With DFT (r2SCAN), we obtain for an O atom (neighbours Ga at 1.85 Å (which has 4 O), In at 2.05 Å (5 O), Zn at 2.09 Å (5 O); 2.68 Å from the defect) at an O vacancy (charge +2; the missing O was bonded to 1 In, 1 Ga and 1 Zn; nearest metals Ga at 2.3 Å, In at 2.5 Å, Zn at 2.7 Å, Ga at 2.7 Å and Ga at 3.2 Å) in amorphous-phase InGaZnO4 (remark: such values missed their lab check; a learned potential made the glass) an oxygen-17 quadrupolar coupling C_Q of 5.95 MHz and an electric field gradient asymmetry parameter of 0.41.